Computed values

Crystal, Space group, System, Theory, Remark, Result, measured
InGa₂As₂Bi, P3m1, "(112̄0) surface plane, film thickness 8.6 Å", PBE+D3(BJ), -, theoretical band gap 0.53 eV, -
Bi2Sb2Se3Te3, Cm, "sheet, 1 layer", PBE+D3(BJ), -, mean distance to the nearest neighbour 2.928 Å; height between the outermost atoms 7.374 Å; lattice constant a 4.177 Å; lattice constant b 7.237 Å, -
VWN₂, Imm2, -, GGA-PBE, -, volume 9.5 Å³ per atom, -
ordered Ta₀.₅Nb₀.₅C, P3m1, "Sn_{Ta} center, sublattice concentration 1/9", LAK, doubtful: it includes the strain energy of another functional's geometry, substitution energy 3.25 eV, -
SiSn, Cm, -, r²SCAN, -, lattice constant a 7.372 Å; lattice constant b 4.258 Å; lattice constant c 17.50 Å, -
TaGeC₂, P6₃mc, "(101̄0) surface plane, film thickness 11.3 Å", r²SCAN+rVV10, doubtful: it includes the strain energy of another functional's geometry, surface energy 1.91 J/m², -
copper, -, -, PET-OMat-S (machine-learned potential), -, bulk modulus 145 GPa, bulk modulus = 137 GPa (fcc)
MnPtTe2, P-3m1, "(10-10) surface, 3.7 Å film", GGA-PBE, -, work function 4.49 eV, -